Computed values

PBEsol predicts that W$_{3}$Mo$_{5}$ (C2, monoclinic) (-2.4% biaxial strain in the (001) plane) (remark: doubtful) has a total energy per atom referenced to zero strain of 30.46 meV atom⁻¹.
MACE-MPA-0 (machine-learned potential) predicts that LiLaIn6 (P4/mmm) (+3% uniaxial strain along [110]) has a total energy per atom referenced to zero strain of 3.039 meV atom⁻¹ and a uniaxial stress σ (positive in tension) of 1.229 GPa.
GFN1-xTB (tight binding) predicts that Ge$_{5}$Sn$_{3}$ (P3m1, trigonal) (-3.6% uniaxial strain along [0001], other dimensions held) has a total energy per atom referenced to zero strain of 13.38 meV atom⁻¹ and a uniaxial stress σ (positive in tension) of -4.489 GPa.
HSE06 gives Ba$_{2}$TiSnO$_{6}$ (P4/mmm, tetragonal) (-0.8% biaxial strain in the (100) plane) (remark: doubtful: it includes the strain energy of another functional's geometry) a total energy per atom referenced to zero strain of -3.400 meV atom⁻¹.
EAM (force field) predicts that FeCo$_{6}$Pt (P4/mmm, tetragonal) (+1.5% biaxial strain in the (110) plane, other dimensions held) has a total energy per atom referenced to zero strain of 6.049 meV atom⁻¹ and an average of the two in-plane principal stresses (tension taken as positive) of 5.434 GPa.
PET-OMAD-S (machine-learned potential) gives GeSb (germanium antimonide) (Fm$\bar{3}$m, cubic) (+3% biaxial strain in the (001) plane) a total energy per atom referenced to zero strain of 20.19 meV atom⁻¹ and an average of the two in-plane principal stresses (tension taken as positive) of 4.084 GPa.
GFN1-xTB (tight binding) gives InGaP2 (P3m1) (-1.2% biaxial strain in the (0001) plane) a total energy per atom referenced to zero strain of 3.161 meV atom⁻¹ and an average of the two in-plane principal stresses (tension taken as positive) of -1.773 GPa.
r2SCAN gives MoRu3 (P63/mmc) (-1.5% biaxial strain in the (0001) plane) (remark: doubtful) a total energy per atom referenced to zero strain of 13.93 meV atom⁻¹.
SCAN gives KH$_{2}$PO$_{3}$Te (Cm, monoclinic) (-1.2% uniaxial strain along [010]) a total energy per atom referenced to zero strain of 0.366 meV atom⁻¹ and a uniaxial stress σ (positive in tension) of -0.529 GPa.
LDA gives PbCdSeTe (R3m, rhombohedral) (-1.6% uniaxial strain along [0001]) a total energy per atom referenced to zero strain of 1.020 meV atom⁻¹ and a uniaxial stress σ (positive in tension) of -0.761 GPa.
PET-MAD-S 1.6 (machine-learned potential) predicts that NaCuSe (P4/nmm, tetragonal) (+1.2% uniaxial strain along [110]) has a total energy per atom referenced to zero strain of 0.393 meV atom⁻¹ and a uniaxial stress σ (positive in tension) of 0.533 GPa.
GFN1-xTB (tight binding) predicts that Al$_{2}$GaAs$_{3}$ (I$\bar{4}$m2, tetragonal) (+1% biaxial strain in the (110) plane) has a total energy per atom referenced to zero strain of 1.100 meV atom⁻¹ and an average of the two in-plane principal stresses (tension taken as positive) of 0.769 GPa.
GFN1-xTB (tight binding) predicts that Ga$_{4}$AlPAs$_{4}$ (R3m, rhombohedral) (-2% biaxial strain in the (0001) plane) has a total energy per atom referenced to zero strain of 7.803 meV atom⁻¹ and an average of the two in-plane principal stresses (tension taken as positive) of -2.798 GPa.
r2SCAN predicts that CoAl (cobalt monoaluminide) (P2$_{1}$3, cubic) (+1% uniaxial strain along [001]) has a total energy per atom referenced to zero strain of 1.070 meV atom⁻¹ and a uniaxial stress σ (positive in tension) of 2.806 GPa.
optB88-vdW gives Ag$_{2}$PdO$_{2}$ (Immm, orthorhombic) (+0.75% shear strain between [010] and [001]) a total energy per atom referenced to zero strain of 0.023 meV atom⁻¹ and a shear stress of 0.073 GPa.
PET-MAD-S 1.6 (machine-learned potential) gives W$_{3}$MoO$_{12}$ (P4mm, tetragonal) (+0.75% biaxial strain in the (001) plane) a total energy per atom referenced to zero strain of 1.819 meV atom⁻¹ and an average of the two in-plane principal stresses (tension taken as positive) of 2.784 GPa.
PBE predicts that zinc-blende gallium mononitride (F$\bar{4}$3m, cubic) (+2.4% biaxial strain in the (001) plane, other dimensions held) has a total energy per atom referenced to zero strain of 15.52 meV atom⁻¹ and an average of the two in-plane principal stresses (tension taken as positive) of 8.226 GPa.
PET-OMat-S+D3(BJ) (machine-learned potential) predicts that Sr$_{2}$BiAsO$_{6}$ (I4/m, tetragonal) (-1.5% biaxial strain in the (001) plane) has a total energy per atom referenced to zero strain of 4.731 meV atom⁻¹ and an average of the two in-plane principal stresses (tension taken as positive) of -3.737 GPa.
MACE-MPA-0 (machine-learned potential) predicts that MnZnTe$_{2}$ (Cm, monoclinic) (+1.5% biaxial strain in the (010) plane) has a total energy per atom referenced to zero strain of 2.994 meV atom⁻¹ and an average of the two in-plane principal stresses (tension taken as positive) of 1.022 GPa.
PET-OMat-S+D3(BJ) (machine-learned potential) gives Al$_{5}$P$_{3}$As$_{2}$ (I$\bar{4}$m2, tetragonal) (-2.25% biaxial strain in the (110) plane, other dimensions held) a total energy per atom referenced to zero strain of 12.79 meV atom⁻¹ and an average of the two in-plane principal stresses (tension taken as positive) of -4.486 GPa.
PET-OMAD-S (machine-learned potential) gives Al$_{3}$Fe (Pm$\bar{3}$m, cubic) (-3.6% biaxial strain in the (110) plane) a total energy per atom referenced to zero strain of 28.07 meV atom⁻¹ and an average of the two in-plane principal stresses (tension taken as positive) of -9.672 GPa.
PET-MAD-S 1.6 (machine-learned potential) gives cuprite (red copper oxide) (+3% uniaxial strain along [111]) a total energy per atom referenced to zero strain of 0.786 meV atom⁻¹ and a uniaxial stress σ (positive in tension) of 0.600 GPa.
PET-MAD-S 1.6 (machine-learned potential) gives IrCu (P$\bar{6}$m2, hexagonal) (-1.5% uniaxial strain along [1-100]) a total energy per atom referenced to zero strain of 3.094 meV atom⁻¹ and a uniaxial stress σ (positive in tension) of -5.109 GPa.
SevenNet-l3i5 (machine-learned potential) predicts that GaAlO3 (Cm) (+4.5% uniaxial strain along [100]) has a total energy per atom referenced to zero strain of 9.932 meV atom⁻¹ and a uniaxial stress σ (positive in tension) of 6.837 GPa.